Calculated properties

AlP (100) with a RbBr (100) overlayer / r2SCAN+rVV10 with HSE06 band edges / valence band offset E$_v$(film) − E$_v$(substrate) -1.38 eV / conduction band offset E$_c$(film) − E$_c$(substrate) 1.72 eV